Computed values

zinc blende GaAs [F-43m], gallium–vacancy defect pair (Ga_{As}–Va_{As}), charge +1, atom: Ga with 3 Ga at 2.42 to 2.48 Å, part of the defect by HSE06 ΔSCF on r²SCAN geometries (remark: such values missed their lab check, which had only other elements; one k-point can split like atoms by about 0.3 eV) → Ga 2p core-level shift (CLS) referenced to the ideal bulk crystal -0.34 eV
amorphous In-Ga oxide (In:Ga = 1:1), Ga atom (neighbours O at 1.89, 1.90, 1.92 and 1.92 Å; H at 1.74 Å; nearest metal In at 2.97 Å; 1.74 Å from the defect) at interstitial H (charge -1; as H on metal; nearest metals Ga at 1.7 Å, In at 1.9 Å, Ga at 2.9 Å, Ga at 3.0 Å and In at 3.5 Å) by r²SCAN ΔSCF (remark: not checked against measurements; a learned potential made the glass; usually not the lowest form at this charge; without the cell's charged background, about 0.2 eV higher per unit of positive charge) → Ga 2p core-level binding energy shift relative to the Ga average in the defect-free film -0.65 eV
fully strained Al0.25Ga0.75N epilayer on GaN(0001), Ga atom (bonded to 1 H at 1.82 Å and 4 N at 1.97 to 2.03 Å; bonded to the added H; 1.6 Å into the GaN from the interface at the N face (000-1) of GaN) at interstitial H (charge -1; 2.3 Å into the GaN from the interface at the N face (000-1) of GaN) in a stack by r²SCAN ΔSCF on HSE06 geometries (remark: atoms' shifts narrowly missed their lab check; one small model of the interface; the alloy is an ordered stand-in) → ΔE_B(Ga 2p) with respect to the mean E_B inside the GaN without the defect -0.73 eV
a-In-Ga-O (cation ratio In:Ga = 1:5), Ga atom (with a share of the trapped electrons; neighbours O at 1.95, 1.96, 1.97 and 2.01 Å; nearest metal Ga at 2.50 Å; 1.85 Å from the defect) at an O vacancy (charge 0; the missing O was bonded to 4 Ga; nearest metals Ga at 1.9 Å, Ga at 1.9 Å, Ga at 2.4 Å, Ga at 2.8 Å and Ga at 3.1 Å) by HSE06 ΔSCF on r²SCAN geometries (remark: not checked against measurements; a learned potential made the glass; includes a lasting rearrangement of the glass) → Ga 2p core-level binding energy shift relative to the Ga average in the defect-free film -0.88 eV
a-Ga-Zn-O (cation ratio Ga:Zn = 5:1), Ga atom (with a share of the trapped electrons; neighbours O at 1.92, 1.98 and 2.09 Å; nearest metal Zn at 2.47 Å; 3.84 Å from the defect) at interstitial H (charge -1; as a hydroxyl; nearest metals Ga at 2.5 Å, Zn at 2.6 Å, Ga at 2.7 Å, Zn at 2.8 Å and Ga at 3.0 Å) by r²SCAN ΔSCF (remark: not checked against measurements; a learned potential made the glass; metals trap two of the electrons; without the cell's charged background, about 0.2 eV higher per unit of positive charge) → Ga 2p core-level binding energy shift relative to the Ga average in the defect-free film -0.56 eV
SiO2 on the polar faces of Al0.25Ga0.75N, Ga atom (bonded to 3 N at 2.17 to 2.27 Å; 0.0 Å from the defect's centre; 0.2 Å into the Al0.25Ga0.75N from the interface at the metal face (0001) of Al0.25Ga0.75N) at a Ga dangling bond (backed by three N) (charge -1; 0.2 Å into the Al0.25Ga0.75N from the interface at the metal face (0001) of Al0.25Ga0.75N) in a stack by r²SCAN ΔSCF on HSE06 geometries (remark: atoms' shifts narrowly missed their lab check; one small model of the interface) → ΔE_B(Ga 2p) with respect to the mean E_B inside the Al0.25Ga0.75N without the defect -1.77 eV
slab of GaN with SiO2-covered polar faces, Ga atom (bonded to 3 O at 1.77 to 1.95 Å and 1 N at 1.95 Å; 2.4 Å from the defect's centre; 1.2 Å into the amorphous SiO2 from the interface at the N face (000-1) of GaN) at interstitial H (charge +1; 3.4 Å into the amorphous SiO2 from the interface at the N face (000-1) of GaN) in a stack by HSE06 ΔSCF (remark: atoms' shifts narrowly missed their lab check; one small model of the interface; includes this model's interface dipole) → ΔE_B(Ga 2p) with respect to the mean E_B inside the GaN without the defect 1.23 eV
amorphous In-Ga-Zn-O (In:Ga:Zn = 1:3:2), Ga atom (with a share of the trapped electrons; neighbours O at 1.87, 1.92 and 1.93 Å; nearest metal Ga at 2.50 Å; 1.6 Å from the defect) at an O vacancy with one H 2.2 Å away (charge -1; as H on metal; the missing O was bonded to 3 Ga; the metals nearest to the vacant site are Ga at 1.6 Å, Ga at 1.6 Å, Ga at 2.5 Å, Ga at 3.2 Å and Ga at 3.3 Å) by LAK ΔSCF on r²SCAN geometries (remark: not checked against measurements; a learned potential made the glass; metals trap two of the electrons, and in HSE06 such forms are almost never as stable as charge +1; without the cell's charged background, about 0.2 eV higher per unit of positive charge) → Ga 2p core-level binding energy shift relative to the Ga average in the defect-free film 0.04 eV
amorphous In-Ga-Zn-O (In:Ga:Zn = 2:3:1), Ga atom (neighbours O at 1.82, 1.89 and 1.91 Å; H at 1.57 Å; nearest metal In at 2.96 Å; 1.57 Å from the defect) at an O vacancy holding one H (charge -1; as H on metal; the missing O was bonded to 2 In, 1 Ga and 1 Zn; nearest metals In at 2.1 Å, Zn at 2.1 Å, Ga at 2.3 Å, In at 2.9 Å and Ga at 3.4 Å) by HSE06 ΔSCF on r²SCAN geometries (remark: not checked against measurements; a learned potential made the glass; it may ionize in a larger cell; metals trap two of the electrons, and in HSE06 such forms are almost never as stable as charge +1; without the cell's charged background, about 0.2 eV higher per unit of positive charge) → Ga 2p core-level binding energy shift relative to the Ga average in the defect-free film -0.36 eV
zinc blende GaP [F-43m], platinum substituting for gallium (Pt_{Ga}), charge -3, atom: Ga with 4 P at 2.30 to 2.39 Å, 3.8 Å from the defect by r²SCAN ΔSCF (remark: such values missed their lab check, which had only other elements; one k-point can split like atoms by about 0.3 eV) → Ga 2p core-level shift (CLS) referenced to the ideal bulk crystal -1.09 eV, initial-state Ga 2p binding-energy shift with respect to the pristine crystal -1.01 eV, final-state relaxation contribution to the Ga 2p BE shift from the perfect-lattice value -0.08 eV
4H-SiC [P63mc], C on Si's site next to Ga on Si's site, 4H polytype, charge -1, on the Si site with 4 C at 1.89 to 1.90 Å and the Si site with 4 C at 1.88 to 1.89 Å, atom: Ga with 4 C at 1.98 to 2.03 Å, part of the defect by PBEsol ΔSCF on r²SCAN geometries (remark: such values missed their lab check, which had only other elements) → Ga 2p core-level binding energy shift relative to substitutional Ga on the Si site in charge state -1 -0.03 eV
monoclinic Ga2O3, iridium substituting for gallium (Ir_{Ga}), charge 0, on the Ga site with 6 O at 1.94 to 2.07 Å, atom: Ga with 6 O at 1.93 to 2.06 Å, 3.1 Å from the defect by HSE06 ΔSCF on r²SCAN geometries (remark: such values missed their lab check, which had only other elements) → Ga 2p core-level shift relative to the same site in the perfect crystal -0.13 eV, Ga 2p core-level shift with respect to the site-averaged pristine bulk value -0.17 eV